At the PET-OMAD-S (machine-learned potential) level, Al$_{2}$As$_{3}$Ga(100) surface (space group Pmn2$_{1}$) (slab thickness = 10.0 Å) shows a surface formation energy of 0.74 J/m².
According to r2SCAN, $\mathrm{Br_{Te}}$ (site 10 of 10) in Bi$_{2}$Ge$_{2}$Te$_{5}$ (space group P1) (1 of 20 replaced) (remark: doubtful: it includes the strain energy of another functional's geometry) has a ΔE$_{sub}$ of -0.49 eV.
According to r2SCAN, AlCuNbNi (space group F-43m) has an average DOS within approximately ±0.4 eV of the Fermi level of 0.509 states/eV per atom.
At the rev-vdW-DF2 level, CaO$_{4}$Te (space group Pbcn) shows a calculated largest E$_{g}$ near the Fermi energy of 2.660 eV and a calculated energy of the lowest unoccupied state relative to the highest occupied state of 2.660 eV.
According to PBEsol, Co$_{7}$Ge$_{3}$NiSi (space group Pm) has a unit-cell parameter a of 4.923 Å, a b-axis length of 3.741 Å and a c of 7.112 Å.
According to PBEsol, Y2Cu3Ga2 (space group C2/m) has an incompressibility of 95 GPa.
At the OFR2 level, neutral $\mathrm{V_{Zn}}$ in IrRh$_{6}$Zn (space group P4/mmm) (32-atom host supercell) shows an average DOS within approximately ±0.4 eV of the Fermi level of 1.145 states/eV per atom.
According to HSE06, $\mathrm{Na_{Zr}}$ (12-fold site) in Rh$_{4}$TiZr$_{3}$ (space group P4/mmm) (1 of 12 replaced) has a ΔE$_{sub}$ of 1.57 eV.
At the PET-OMat-S (machine-learned potential) level, CsHSe (space group R3m) shows a lowest optical phonon frequency at Γ (imaginary shown as negative) of 48.86 cm-1.
At the TASK level, AsFSrZn(100) surface (space group P4/nmm) (slab thickness = 8.1 Å) shows an E$_{vac}$ − E$_{CBM}$ of 1.40 eV.
According to PBEsol, CuPdSn$_{2}$ (space group P-3m1) has an incompressibility of 106 GPa.
According to r²SCAN+D3(BJ), CGeSiSn(010) surface (space group Pmm2) (slab thickness = 13.2 Å) has an average DOS within approximately ±0.2 eV of the Fermi level of 0.196 states/eV per atom.